First-principles data

GGA-PBEsol gives the band of the symmetric Si-O stretch of OH bonded to Si (mixed with the Si-O stretch of OH bonded to Si; motion of the slab's own bonds; one mode per cell) on a-SiO2 surface at a coverage of 4.1 OH/nm² (lateral cell size 1.5 nm²) (remark: not checked against measurements; one small patch, and a learned potential made the glass; rough, from few k-points) an in-plane infrared intensity Ix + Iy per cell of 3.7 km/mol. r2SCAN meta-GGA predicts that a Ga atom (bonded to 4 O; to 5 O without the defect; 2.30 Å from the defect) at an O vacancy (charge 0; the missing O was bonded to 2 Ga and 1 Zn; nearest metals Ga at 2.3 Å, Zn at 2.7 Å, Ga at 3.1 Å, Ga at 3.2 Å and Zn at 3.5 Å) in amorphous form of InGaZnO4 (remark: not checked against measurements; a learned potential made the glass; includes a lasting rearrangement of the glass; with the core hole its sign may differ) has a Ga 1s BE shift (initial state only) vs. mean Ga BE of the defect-free film of 1.05 eV and a Ga 1s binding energy shift in the initial-state approximation, relative to the same atom without the defect of 1.09 eV. RPBE//rev-vdW-DF2 gives the reaction Ru(chd)(CO)2* → Ru(CO)2* + chd* on Ru(0001) (chd: 1,3-cyclohexadiene) (remark: this method puts whole depositions too far uphill) a reaction energy relative to isolated adsorbed species, without coadsorbate interactions of 0.41 eV. r2SCAN+rVV10//rev-vdW-DF2 gives the elementary step CH3OH* + * → CH3O* + H* on Mo(321) (remark: the same calculation in rev-vdW-DF2 missed its lab check) an Ea from the adsorbed reactant of 0.37 eV and a TS energy vs. gas-phase reactant of -0.83 eV. one-shot HSE06 on r2SCAN+rVV10 orbitals and geometries gives a freestanding (001)-oriented monoclinic HfO2 (P21/c) thin film with a thickness of 6 cation layers (2×1 cell, bare, doped with 2 Gd for Hf and 1 O vacancy per 53 Å² cell, dopants in the outermost cation layer) (remark: not checked against measurements; includes a lasting rearrangement of the host; the k-mesh can miss a band edge; 4f levels left out) an ionisation potential of the dopant-side surface of 6.95 eV, an ionization energy at the surface far from the dopants of 8.16 eV, an EEA at the dopant-side face of 1.90 eV, a far-side electron affinity of 3.10 eV and a calculated electronic band gap (counting any surface states) of 5.06 eV. GGA-PBEsol predicts that wz-AlN with a cation-site Yb concentration of 33.3% (zero external stress, single Al32Yb16N48 SQS cell, concerted ferroelectric switching via layered hexagonal geometry) (remark: the same calculation in r2SCAN+rVV10 missed its lab check; real films switch at far lower fields) has an ideal coercive field from the steepest point of the switching energy profile, forward of 16.6 MV/cm and a theoretical intrinsic coercivity from the steepest slope of the polarization-reversal path, backward of 16.7 MV/cm. r2SCAN+rVV10 gives a polar o-phase (Pca21) HfO2 (011) film with 8 layers of metal ions and vacuum on both sides (bulk P along [001], 2 surface oxygen per face per 37 Å² cell replaced, each by 2 fluorine atoms) (remark: not checked against measurements) a Δd_1,2/d_bulk (cation layers counted from the positive-polarization face) of -6.2 %, a Δd_2,3/d_bulk (cation layers counted from the positive-polarization face) of 2.7 %, a Δd_3,4/d_bulk (cation layers counted from the positive-polarization face) of 0.6 %, a Δd_4,5/d_bulk (cation layers counted from the positive-polarization face) of 0.9 %, a Δd_5,6/d_bulk (cation layers counted from the positive-polarization face) of 0.7 % and a Δd_6,7/d_bulk (cation layers counted from the positive-polarization face) of 0.0 %. r2SCAN on r2SCAN+rVV10 geometries predicts that an O atom (bonded to H and C; donating an H bond to O) of intact adsorbed acetic acid on a-Al2O3 with OH coverage of 7.2 nm⁻² (at a coverage of 0.90/nm²) (remark: one small patch, and a learned potential made the glass; the surface is metastable, as it has a lower form) has a Bader charge on O in the ground state of -1.23 e, a Bader charge of O with the core hole (hole charge included) of -0.72 e and an increase in the adsorbate's Bader electron population with the core hole (an overestimate of the charge transfer) of 0.14. HSE06 hybrid DFT gives an yttrium interstitial in c-silicon (most stable configuration of each charge state) a ΔEf (q = +2, EF = E_VBM) at a hydrostatic volume change ΔV/V0 = -1.5% of 237 meV, a ΔEf (q = +2, EF = E_VBM) at a hydrostatic volume change ΔV/V0 = +1.5% of -229 meV, a formation energy shift for q = +2 at EF = EV under -2% in-plane biaxial strain on (001), energetically preferred orientation of 547 meV, a formation energy shift for q = +2 at EF = EV under +2% in-plane biaxial strain on (001), energetically preferred orientation of -106 meV, an E_form(ε = -1%) − E_form(ε = 0), uniaxial σ ∥ [110], q = +2, EF = EV, lowest-energy orientation of 231 meV and an E_form(ε = +1%) − E_form(ε = 0), uniaxial σ ∥ [110], q = +2, EF = EV, lowest-energy orientation of -21 meV. PBEsol on r2SCAN geometries predicts that an isolated Cu atom dissolved in low-density a-SiO2 (q = +1, cell-to-cell mean) (remark: not checked against measurements; the glass is a bond-switching model) has an overall barrier to travel 10 Å from the most stable position of 0.79 eV. DFT-LDA gives a parallel bilayer of WS2 sliding from AbA BcB to AbA CaC stacking (at -1% biaxial strain, sites lettered from the bottom, anions in capitals) (remark: the same calculation in r2SCAN+rVV10 missed its lab check) a Frenkel–Kontorova soliton width for a shear wall of 4.11 nm.